First-principles data

formula & space group & system & functional & remark & result \\
\hline
monoclinic GeSi2N4 & P2_1/m & (001) plane strained biaxially by +1.6% & PBE & - & maximum first-shell bond length around nitrogen 1.877 Å; strain perpendicular to the (001) plane -1.153 % \\
B2 MnZn & Pm-3m & -2.4% biaxial strain in the (001) plane & PBE & - & density 7.206 g/cc; nearest-neighbor distance averaged over all atoms 2.624 Å; minimum first-shell coordination distance d_min of Zn 2.624 Å; maximum first-shell bond length around zinc 2.624 Å; strain perpendicular to the (001) plane 5.101 % \\
rhombohedral TaBiCs4Cl12 & R-3m & - & r2SCAN & doubtful & average electron effective mass 4.77 mₑ \\
tetragonal silicon(IV) sulfide & - & (001) biaxial strain, ε∥ = +1.5%, ε⊥ = 0 & PBEsol0 & - & calculated electronic band gap 4.58 eV \\